[PBEsol on r2SCAN geometries] TiSi2 [Fddd], Fe migration by the vacancy mechanism, on Ti's site, paired with a vacancy of Ti, axes a < b < c (remark: not checked against measurements; an upper bound; a lower path may be missing; activation energies built on it missed their lab check): diffusion barrier along [1-10] = 4.05 eV, upper estimate of the hopping barrier for two-dimensional migration within the (001) plane = 4.41 eV, upper limit on the migration energy for diffusion in all three dimensions = 4.41 eV, highest saddle-point energy for solute jumps, relative to the most stable solute–vacancy pair = 4.05 eV
[a collision-limit estimate on ωB97M-V//PBE0-D3(BJ)] gas-phase reaction In(nacnac)3 → In(nacnac)2 + nacnac, nacnac: N,N'-dimethyl-2,4-pentanediiminato (remark: not checked against measurements): upper limit of log10 k∞ (k∞ in s⁻¹) at 200 °C = -15.9, upper limit of log10 k∞ (k∞ in s⁻¹) at 300 °C = -9.1, upper limit of log10 k∞ (k∞ in s⁻¹) at 400 °C = -4.4
[HSE06 (partly with r2SCAN force constants) + T-matrix and Boltzmann transport] 3C-silicon carbide, platinum-on-carbon substitution (Pt_C), charge +2, no free-carrier scattering, 1e20 defects/cm³ (remark: the same calculation in r2SCAN missed its lab check on dopants that give free carriers; the defect's scattering is probably a little low; from a small supercell, whose images affect the defect strongly): 300 K lattice thermal conductivity with phonon MFPs boundary-limited to 20 nm = 30.2 W/mK, 300 K lattice thermal conductivity with phonon MFPs boundary-limited to 100 nm = 67.7 W/mK, 300 K lattice thermal conductivity with phonon MFPs boundary-limited to 1000 nm = 112 W/mK
[DFT (r2SCAN)] polar orthorhombic (Pca21) HfO2 with Nd on 6.25% of the cation sites and compensating vacancies on 1.56% of the O sites, (111) film at +2% biaxial strain, one quasi-random Hf30Nd2O63 cell (remark: not checked against measurements): lattice constant a = 5.321 Å, b-axis length = 5.100 Å, lattice parameter c = 5.129 Å
[RPBE] the (10-14)[1-210] symmetric tilt grain boundary in hcp Re (remark: the same calculation in r2SCAN missed its lab check): grain boundary formation energy = 1.338 J m-2
[ωB97M-V/C-PCM//B3LYP-D4] aqueous oxidation of the Si-Si bond of SiH2(OH)-SiH2PH2 (a cluster model of phosphorus-doped silicon) by peracetic acid, 3 further explicit waters, etchant at 1 mol/L, multistep oxidation (remark: this method missed its lab check): Gibbs free energy barrier at 25 °C (largest rise from the reactants or any preceding minimum) = 92.0 kJ mol⁻¹, log10 k (Eyring, per bond, k in s⁻¹, 25 °C, 1 M etchant) = -3.3
[DFT (r2SCAN)] amorphous mixed oxide of indium, gallium and zinc in the atomic proportions 5:1:3, In atom (bonded to 5 O; to 6 O without the defect; 2.68 Å from the defect) at an O vacancy (charge 0; the missing O was bonded to 2 In and 2 Zn; nearest metals Zn at 1.7 Å, Zn at 1.8 Å, In at 2.4 Å, In at 2.7 Å and Zn at 2.7 Å) (remark: not checked against measurements; a learned potential made the glass; with the core hole its sign may differ): initial-state In 1s core-level shift (CLS) from the mean In binding energy in the defect-free film = 0.24 eV, defect-induced initial-state shift in the In 1s binding energy of the same atom = 0.19 eV
[ωB97M-V/C-PCM//B3LYP-D4] the aqueous cleavage of the Ga-P bond of Ga(OH)2(H2O)-PH2 (a cluster model of GaP) by water, 3 further explicit waters, in pure water, hydrolysis (remark: this method missed its lab check; includes the metal's uptake of water; the metal may hold too few waters): Gibbs free energy of the reactant complex relative to the separated reactants at 25 °C = -15.8 kJ mol⁻¹, free energy ΔG at 25 °C of the first activated complex, for transfer of H, taking the separated reactants as zero = 59.1 kJ mol⁻¹, G_rel of the intermediate (bond retained, no new ligand but H₂O on the metal, T = 25 °C, isolated reactants as zero) = -2.0 kJ mol⁻¹, product-complex free energy at 25 °C, referenced to the free reactants = -14.2 kJ mol⁻¹
[DFT (r2SCAN)] tantalum arsenide [I41md], freestanding (001) thin film (t = 1.17 nm), 8 atomic layers, unlike faces with the top one Ta-terminated, 300 K, current along the less conductive in-plane <100> axis, by projection on atomic spheres (remark: a lower magnetic state may have been missed; magnetic here, unlike the bulk, perhaps spuriously): layer-resolved ballistic conductance fraction (layer 1 from the top, Ta plane) = 31.7 %, layer-resolved ballistic conductance fraction (layer 2 from the top, As plane) = 3.5 %, layer-resolved ballistic conductance fraction (layer 3 from the top, Ta plane) = 20.2 %, layer-resolved ballistic conductance fraction (layer 4 from the top, As plane) = 2.7 %, layer-resolved ballistic conductance fraction (layer 5 from the top, Ta plane) = 15.2 %, layer-resolved ballistic conductance fraction (layer 6 from the top, As plane) = 2.7 %
[transition-state theory on r2SCAN+rVV10] amorphous Al2O3 with 7.2 OH per nm², reaction [CH3S]* + MoO2Cl2 → Cl* + [CH3S]MoO2Cl at a full inhibitor layer of methanethiol (bound by MeSH + OH* → CH3S* + H2O; 4.5 per nm²), 1.11 nm² cell, gas at 10 Pa (remark: not checked against measurements; an unconfirmed saddle; one patch of a glass that a learned potential made; the slab has a lower form; with estimated vibrations): Arrhenius activation energy of the surface reaction starting from the adsorbed state at 400 °C = 0.87 eV, log10 A (s⁻¹), reaction from the adsorbed state, 400 °C = 13.2, decadic logarithm of the rate coefficient in s⁻¹ for reaction out of the adsorbed state at 400 °C = 6.7, log10 of the backward rate constant (s⁻¹) at 400 °C = 7.3, base-10 logarithm of the reactive sticking coefficient, 400 °C = -3.1
[ωB97M(2)//PBE0-D3(BJ)] gas-phase reaction TeH(OMe) → TeH + OMe (remark: not checked against measurements; spin-orbit coupling is treated only roughly): enthalpy of bond dissociation at 298 K = 204.1 kJ mol⁻¹
[LAK + Landauer transport] interstitial F at the Σ3 (112)[1-10] symmetric tilt grain boundary in CsCl-type RuAl, 1.15 solute atoms per nm² (remark: the same calculation in r2SCAN missed its lab check on pure metals' clean boundaries; may not be converged): excess specific resistance relative to the clean boundary = 0.139 fΩ m², specific resistance (resistance × area) = 0.836 fΩ m², mean electron reflection probability = 53.3 %, ballistic Landauer conductance per unit area = 0.6373 ×10¹⁵ S/m²
[r2SCAN+rVV10] (11-20)-plane 180° domain wall of wz-Al0.833Y0.167N, the armchair inversion boundary, one random arrangement of 240 sites (remark: not checked against measurements): domain wall energy = 247 mJ/m², mean barrier for uniform one-step translation of the domain wall without kinks or nuclei = 243 mJ/m²
[HSE06-D3(BJ)//r2SCAN+rVV10] amorphous Ta2O5 with 4.7 OH per nm², bis(ethylcyclopentadienyl)ruthenium adsorbed on a full inhibitor layer of acetic acid (bound by AcOH + OH* → C2H3O2* + H2O; 3.9 per nm²), less one molecule per cell,, 1.27 nm² cell (remark: not checked against measurements; includes a rearrangement of the surface; one patch of a glass that a learned potential made; the slab has a lower form): molecular ΔE_ads (negative for binding) = -1.61 eV
[transition-state theory with Eckart tunneling on r2SCAN-D4//ωB97X-D3(BJ)] vapor-phase conversion of SiBr4 and AlH3 into SiHBr3 and AlH2Br by exchange of ligands (remark: not checked against measurements; overstated, as the saddle lies below the reactants): log10 k at 100 °C (high-pressure limit, k in cm³ molecule⁻¹ s⁻¹) = -13.4, log10 k at 200 °C (high-pressure limit, k in cm³ molecule⁻¹ s⁻¹) = -13.4, log10 k at 300 °C (high-pressure limit, k in cm³ molecule⁻¹ s⁻¹) = -13.3, log10 k at 400 °C (high-pressure limit, k in cm³ molecule⁻¹ s⁻¹) = -13.3
[DFT (r2SCAN)] substitutional N at the O site in a-InGaZnO with In:Ga:Zn = 10:1:1, at an O site originally bonded to Ga at 1.87 Å, In at 2.19 Å, In at 2.31 Å (remark: a learned potential made the glass; not checked against measurements, and a related check on crystals missed; one site in one model; in a larger cell the conduction band may take its electrons): energy change on filling the oxygen vacancy from ½N2 (charge 0 before and -1 after, Fermi level at the conduction band edge, negative if favourable) = 0.46 eV, energy change on filling the oxygen vacancy from ½N2 (charge +2 before and -1 after, Fermi level at the conduction band edge, negative if favourable) = 1.51 eV
[DFT (r2SCAN)] interstitial O in amorphous In-Ga-Zn oxide (In:Ga:Zn = 3:1:1), at a site where it rests at charge 0 as a peroxide ion, with O bonded to In at 2.16 Å, In at 2.26 Å, In at 2.42 Å, and O bonded to In at 2.23 Å, In at 2.30 Å, In at 2.35 Å (remark: a learned potential made the glass; not checked against measurements, and a related check on crystals missed; a single hole may be bound too weakly; one site in one model): defect correlation energy U_eff = -0.47 eV
[transition-state theory on optB88-vdW//r2SCAN+rVV10] amorphous HfO2 with 6.7 OH per nm², reaction O-H* + Ru(EtCp)2 → O-Ru(EtCp)* + EtCpH (Ru(EtCp)2 = bis(ethylcyclopentadienyl)ruthenium) at a full inhibitor layer of acetic acid (bound by AcOH + OH* → C2H3O2* + H2O; 6.7 per nm²), less one molecule per cell,, 1.19 nm² cell, gas at 10 Pa (remark: not checked against measurements; a surface atom is drawn up, over an unknown barrier; one patch of a glass that a learned potential made; other bonds change too; with estimated vibrations): kB T² d ln k_des/dT for the gaseous product at 250 °C = 1.18 eV, log10 of the desorption rate constant of the gaseous product in s⁻¹ at 250 °C = 7.3
[RPBE//rev-vdW-DF2] dissociation of adsorbed SiH into adsorbed H and Si on Ni(111) (remark: the saddle is mainly another motion than the bond's breaking): reaction barrier measured from the adsorbed reactant = 0.62 eV
[r2SCAN ΔSCF on HSE06 geometries] monoclinic-phase (001) HfO2 on top of a-SiO2, Hf atom (bonded to 7 O at 1.92 to 2.77 Å; 3.2 Å from the defect's centre; 0.6 Å into the monoclinic HfO2 from the interface) at interstitial H (charge -1; 1.2 Å into the monoclinic HfO2 from the interface) in a stack (remark: atoms' shifts narrowly missed their lab check; one small model of the interface; the frozen core made Hf's shifts 21% too large in test molecules): change in the same atom's Hf 4f binding energy on introducing the defect = -0.33 eV
[r2SCAN with semicore states] InGaZnO4 quenched into the amorphous state at 270 K ps⁻¹, O atom (bonded to 3 In and 1 Ga at 1.89 to 2.27 Å), defect-free, quenched sample 5 (remark: such values missed their lab check; a learned potential made the glass; the sign means little, as η is near 1): ¹⁷O quadrupole coupling C_Q (eQV_zz/h) = 1.99 MHz
[DFT-PBEsol] clean Ru(0001) surface, band of the symmetric C-H stretch of CH3 bonded to Si (one mode per cell) at the reacting site before the step Cl* + SiMe3* → SiMe3Cl (earlier: SiMe3Cl dissociates at its bond to Cl), 1.0 nm² cell (remark: such values missed their lab check in r2SCAN+rVV10): harmonic vibrational wavenumber ν̃ = 2934 cm⁻¹
[rev-vdW-DF2] Si(111) surface with all other sites capped by H, band of the bend of SiH bonded to three Si (4 modes per cell) at the reacting site before the step SiH2Cl2(g) → SiHCl2* + H* (at two neighbouring top atoms (bare Si and bare Si)), 1.2 nm² cell (remark: not checked against measurements): IR intensity per cell from the dynamic dipole normal to the surface = 0.0 km/mol
[optB88-vdW//r2SCAN+rVV10] clean W(110) surface, reaction Mo(cht)(CO)3 → C10H7MoO3* + H* (by C-H scission; Mo(cht)(CO)3 = tricarbonyl(cycloheptatriene)molybdenum), 1.13 nm² cell (remark: r2SCAN+rVV10 missed its lab check on barriers): transition-state level, with the zero of energy at the separated reactants = -4.71 eV